r2SCAN+U+rVV10 run on VMoO5 in P4/n finished: bulk modulus = 38 GPa
DFT-r2SCAN run on Al3 O2 Y9 in P-3m1, #164 finished: bulk modulus = 72 GPa
DFT-r2SCAN run on Mg1 Pd1 Rh1 Sc1 in F-43m, #216 finished: bulk modulus = 127 GPa
DFT-r2SCAN run on Al1 Sc1 V1 in Imma, #74 finished: bulk modulus = 92 GPa